crystal, symmetry, case, functional, remark, WF [eV]
(100) Ag2Zn8Ga surface, C2/m, film thickness 13.4 Å, DFT (LDA), -, 4.49
(10-10) PtAg5 surface, P-62m, film thickness 4.3 Å, DFT (LDA), doubtful, 4.70
(010) Ir2Si surface, Pnma, film thickness 6.0 Å, DFT-HSE06, -, 5.14
(11-20) CaLaPd4Ga2 surface, P-6m2, film thickness 10.9 Å, DFT-HSE06, -, 3.53